Computed values

When the aqueous-phase conversion of H3PO4 and Si(OH)3(OSi(OSiH3)3) to Si(OH)3(OP(O)(OH)2) and Si(OH)(OSiH3)3 (undissociated molecules at 1 mol/L in pure water, no explicit solvent) is calculated with DLPNO-CCSD(T)/CBS//B3LYP-D4 plus ωB97M-V/SMD solvation (remark: checked against only a few measurements), the free energy of reaction ΔGr (T = 25 °C) is 9.4 kJ mol⁻¹.
When the aq. reaction forming Si(OH)4 plus SiH(GeH3)2(SiH3) from H2O plus Si(OH)3(Si(GeH3)2(SiH3)) (undissociated molecules at 1 mol/L in pure water, no explicit solvent) is calculated with ωB97M-V/SMD//B3LYP-D4 (remark: checked against only a few measurements), the free energy of reaction ΔGr (T = 25 °C) is -114.5 kJ mol⁻¹ and the reaction energy (electronic, no ZPE or thermal corrections) is -93.0 kJ mol⁻¹.
We ran ωB97M-V/C-PCM//B3LYP-D4 on the aqueous reaction B(NH2)2(NHB(NH2)2) + H3PO4 → B(NH2)3 + P(O)(OH)2(OB(NH2)2) (undissociated molecules at 1 mol/L in pure water, no explicit solvent) (remark: checked against only a few measurements) and found that its free energy of reaction ΔGr (T = 25 °C) is -38.7 kJ mol⁻¹.
When the solution-phase reaction HF + SiF3(SbH2) → SiF4 + SbH3 (solvent: water) (undissociated molecules at 1 mol/L in pure water, no explicit solvent) is calculated with ωB97M-V/SMD//B3LYP-D4 (remark: checked against only a few measurements; the continuum hydrates HF too weakly), the free energy of reaction ΔGr (T = 25 °C) is -95.0 kJ mol⁻¹ and the reaction energy (electronic, no ZPE or thermal corrections) is -87.4 kJ mol⁻¹.
We ran ωB97M-V/SMD//B3LYP-D4 on the reaction between H3PO4 and AlCl2(PH2)(H2O) in aqueous solution giving P(O)(OH)2(OAlCl2(H2O)) and PH3 (undissociated molecules at 1 mol/L in pure water, no explicit solvent) (remark: checked against only a few measurements) and found that its free energy of reaction ΔGr (T = 25 °C) is -120.1 kJ mol⁻¹ and its reaction energy (electronic, no ZPE or thermal corrections) is -126.6 kJ mol⁻¹.
We ran PBE0-D3(BJ)/SMD//B3LYP-D4 on the aqueous reaction SiF3(CH=CH2) + HF → CH2(=CH2) + SiF4 (undissociated molecules at 1 mol/L in pure water, no explicit solvent) (remark: checked against only a few measurements; the continuum hydrates HF too weakly) and found that its free energy of reaction ΔGr (T = 25 °C) is -96.5 kJ mol⁻¹.
When the aqueous reaction H3PO4 + AlCl2(SbH2)(H2O) → P(O)(OH)2(OAlCl2(H2O)) + SbH3 (undissociated molecules at 1 mol/L in pure water, no explicit solvent) is calculated with ωB97M-V/C-PCM//B3LYP-D4 (remark: checked against only a few measurements), the free energy of reaction ΔGr (T = 25 °C) is -120.2 kJ mol⁻¹.
We ran r2SCAN-D4/SMD//B3LYP-D4 on the aqueous reaction H3PO4 + In(OH)2(NHInCl2(H2O))(H2O) → P(O)(OH)2(OInCl2(H2O)) + In(OH)2(NH2)(H2O) (undissociated molecules at 1 mol/L in pure water, no explicit solvent) (remark: checked against only a few measurements) and found that its free energy of reaction ΔGr (T = 25 °C) is -28.2 kJ mol⁻¹.
We ran DLPNO-CCSD(T)/CBS//B3LYP-D4 plus ωB97M-V/SMD solvation on the solution-phase reaction H2O2 + SiF(OH)(GeH3)2 → H2O + SiF(OH)(GeH3)(OGeH3) (solvent: water) (undissociated molecules at 1 mol/L in pure water, no explicit solvent) (remark: checked against only a few measurements) and found that its free energy of reaction ΔGr (T = 25 °C) is -482.1 kJ mol⁻¹.
We ran PBE0-D3(BJ)/SMD//B3LYP-D4 on the aqueous reaction Br2 + SiH(OSiH3)3 → HBr + SiBr(OSiH3)3 (undissociated molecules at 1 mol/L in pure water, no explicit solvent) (remark: checked against only a few measurements) and found that its free energy of reaction ΔGr (T = 25 °C) is -194.6 kJ mol⁻¹.
When the aqueous reaction HF + SiH2(OH)(SiH3) → SiHF(OH)(SiH3) + H2 (undissociated molecules at 1 mol/L in pure water, no explicit solvent) is calculated with LC-ωPBE-D3(BJ)/SMD//B3LYP-D4 (remark: checked against only a few measurements; the continuum hydrates HF too weakly), the free energy of reaction ΔGr (T = 25 °C) is -107.6 kJ mol⁻¹.
We ran ωB97M-V/SMD//B3LYP-D4 on the aqueous reaction H2O + Si(OH)3(OGeF3) → Si(OH)4 + GeF3(OH) (undissociated molecules at 1 mol/L in pure water, no explicit solvent) (remark: checked against only a few measurements) and found that its free energy of reaction ΔGr (T = 25 °C) is -10.5 kJ mol⁻¹ and its reaction energy (electronic, no ZPE or thermal corrections) is 7.1 kJ mol⁻¹.
We ran PBE0-D3(BJ)/SMD//B3LYP-D4 on the aqueous reaction NH2OH + H16Si10 (SMILES [SiH2]1[SiH]2[SiH2][SiH]3[SiH2][SiH]1[SiH2][SiH]([SiH2]2)[SiH2]3) → H17NOSi10 (SMILES NO[SiH]1[SiH]2[SiH2][SiH]3[SiH2][SiH]([SiH2]2)[SiH2][SiH]1[SiH2]3) + H2 (undissociated molecules at 1 mol/L in pure water, no explicit solvent) (remark: checked against only a few measurements) and found that its free energy of reaction ΔGr (T = 25 °C) is -29.7 kJ mol⁻¹.
When the solution-phase reaction Si(OH)(NH2)3 + H2O2 → NH3 + Si(OH)(NH2)2(OOH) (solvent: water) (undissociated molecules at 1 mol/L in pure water, no explicit solvent) is calculated with DLPNO-CCSD(T)/CBS//B3LYP-D4 plus ωB97M-V/SMD solvation (remark: checked against only a few measurements), the free energy of reaction ΔGr (T = 25 °C) is -32.5 kJ mol⁻¹.
We ran DLPNO-CCSD(T)/CBS//B3LYP-D4 plus ωB97M-V/SMD solvation on the aqueous reaction H2O + Al(OH)2(NH2)(H2O) → NH3 + Al(OH)3(H2O) (undissociated molecules at 1 mol/L in pure water, no explicit solvent) (remark: checked against only a few measurements) and found that its free energy of reaction ΔGr (T = 25 °C) is 25.6 kJ mol⁻¹.
We ran PBE0-D3(BJ)/SMD//B3LYP-D4 on the aqueous reaction SiF3(N(CH3)2) + H3PO4 → CH3(NHCH3) + SiF3(OP(O)(OH)2) (undissociated molecules at 1 mol/L in pure water, no explicit solvent) (remark: checked against only a few measurements) and found that its free energy of reaction ΔGr (T = 25 °C) is -22.6 kJ mol⁻¹.
When the aq. reaction forming HfF3(OH) plus Hf(OH)4 from HF plus Hf(OH)3(OHfF2(OH)) (undissociated molecules at 1 mol/L in pure water, no explicit solvent) is calculated with LC-ωPBE-D3(BJ)/SMD//B3LYP-D4 (remark: checked against only a few measurements; the continuum hydrates HF too weakly), the free energy of reaction ΔGr (T = 25 °C) is -45.9 kJ mol⁻¹.
We ran ωB97M-V/C-PCM//B3LYP-D4 on the solution-phase reaction Br2 + Zn(OH)(TeH)(H2O)2 → TeHBr + ZnBr(OH)(H2O)2 (solvent: water) (undissociated molecules at 1 mol/L in pure water, no explicit solvent) (remark: checked against only a few measurements) and found that its free energy of reaction ΔGr (T = 25 °C) is -156.0 kJ mol⁻¹.
When the aq. reaction forming Si(OH)4 plus SiH(GeH3)(SiH3)2 from H2O plus Si(OH)3(Si(GeH3)(SiH3)2) (undissociated molecules at 1 mol/L in pure water, no explicit solvent) is calculated with ωB97M-V/SMD//B3LYP-D4 (remark: checked against only a few measurements), the free energy of reaction ΔGr (T = 25 °C) is -115.3 kJ mol⁻¹ and the reaction energy (electronic, no ZPE or thermal corrections) is -92.8 kJ mol⁻¹.
We ran r2SCAN-D4/SMD//B3LYP-D4 on the solution-phase reaction HOCl + SiH(GeH3)3 → HCl + Si(OH)(GeH3)3 (solvent: water) (undissociated molecules at 1 mol/L in pure water, no explicit solvent) (remark: checked against only a few measurements) and found that its free energy of reaction ΔGr (T = 25 °C) is -311.4 kJ mol⁻¹.
When the solution-phase reaction Si(CH3)2(NH2)(NHSiH3) + H2O2 → Si(CH3)2(NH2)(OOH) + SiH3(NH2) (solvent: water) (undissociated molecules at 1 mol/L in pure water, no explicit solvent) is calculated with DLPNO-CCSD(T)/CBS//B3LYP-D4 plus ωB97M-V/SMD solvation (remark: checked against only a few measurements), the free energy of reaction ΔGr (T = 25 °C) is -29.4 kJ mol⁻¹.
When the solution-phase reaction H2O2 + Si(OH)2(NHSiH3)2 → SiH3(NH2) + Si(OH)2(OOH)(NHSiH3) (solvent: water) (undissociated molecules at 1 mol/L in pure water, no explicit solvent) is calculated with ωB97M-V/C-PCM//B3LYP-D4 (remark: checked against only a few measurements), the free energy of reaction ΔGr (T = 25 °C) is -18.4 kJ mol⁻¹.
We ran DLPNO-CCSD(T)/CBS//B3LYP-D4 plus ωB97M-V/SMD solvation on the solution-phase reaction NH2OH + Ge(OH)(GeH3)3 → Ge(OH)(GeH3)2(ONH2) + GeH4 (solvent: water) (undissociated molecules at 1 mol/L in pure water, no explicit solvent) (remark: checked against only a few measurements) and found that its free energy of reaction ΔGr (T = 25 °C) is -0.3 kJ mol⁻¹.